Calculations on a (110)-oriented surface of TaNbNi in Fmmm (6.3 Å film) with DFT-HSE06 (remark: doubtful: it includes the strain energy of another functional's geometry) yield a surface formation energy of 2.80 J m-2.
Calculations on a (001)-oriented surface of TiBi₄ in C2/c (4.5 Å film) with DFT-HSE06 yield a work function φ of 4.00 eV.
Calculations on Sr₂Cu₃AuSn₄ in P1 with DFT-r2SCAN yield a density of 7.441 g/cm3, a mean nearest-neighbour distance of 2.738 Å, an a-axis lattice constant of 6.072 Å, a b-axis length of 6.584 Å, a lattice parameter c of 6.587 Å and a mean interatomic distance between copper and its 6 nearest neighbouring atoms of 2.654 Å.
With r²SCAN+D3(BJ)-ATM+SOC, we obtain for K₃HfTa₂O₉ in P3̄m1 an electronic DOS in a window of about ±0.4 eV centered on the Fermi energy of 0.402 states/eV per atom.
Calculations on H(O) (2-fold site) in In₂Ti₂O₇ in C2/m (1 in 21) with DFT-r2SCAN yield a computed largest gap near E_F of 3.433 eV and a computed gap between the highest occupied and lowest unoccupied levels of 0.000 eV.
With vdW-DF3-opt1, we obtain for the (001) surface of TiTa in P4/nmm (12.9 Å film) an electronic DOS in a window of about ±0.2 eV centered on the Fermi energy of 1.577 states/eV per atom.
With vdW-DF-cx, we obtain for TiGe2 in P6222 (remark: doubtful: it includes the strain energy of another functional's geometry) a formation energy of -0.47 eV atom⁻¹.
Calculations on a (110)-oriented surface of Rh₂NiSn in Fm3̄m (8.6 Å film) with DFT-r2SCAN (remark: doubtful: it includes the strain energy of another functional's geometry) yield a surface formation energy of 1.50 J m-2.
With DFT-PBEsol, we obtain for Ti₁₆Cu₂Ag₉ in C2/m (close pair) an electronic DOS in a window of about ±0.4 eV centered on the Fermi energy of 0.865 states/eV per atom and a defect–defect interaction energy (negative if attractive) of 0.037 eV.
With vdW-DF2, we obtain for the (100) surface of BaCuSn3 in I4mm (9.8 Å film) a computed energy band gap of 0.00 eV.
With optB88-vdW, we obtain for V₈Pt in I4/mmm (remark: doubtful: it includes the strain energy of another functional's geometry) a formation energy of -0.21 eV atom⁻¹.
Calculations on a neutral As vacancy (site 1 of 2) in Y4As3Te in P63/mmc (48-atom cell) with r²SCAN-L yield an electronic DOS in a window of about ±0.4 eV centered on the Fermi energy of 0.320 states/eV per atom.
With DFT-r2SCAN, we obtain for K(La) (site 1 of 2) in La₆Sb₅Se in C2/m (1 in 18) an electronic DOS in a window of about ±0.4 eV centered on the Fermi energy of 0.158 states/eV per atom.
Calculations on Y substituting for Sc (next to 3 Ga, 1 Ni, 4 Ru and 6 Sc) in Sc4Ru2NiGa in R-3m (1 in 16) with DFT-r2SCAN yield a substitutional energy of 0.70 eV.
Calculations on neutral v(Zn) (site 4 of 7) in HgZn₇S₈ in Cm (32-atom cell, from the pure elements) with DFT-r2SCAN yield an energy of formation of 4.54 eV.
Calculations on a neutral Pd vacancy (site 1 of 5) in ScPd14Ag in P4/mmm (32-atom cell, from the pure elements) with PET-OMAD-S (machine-learned potential) yield an energy of formation of 1.62 eV.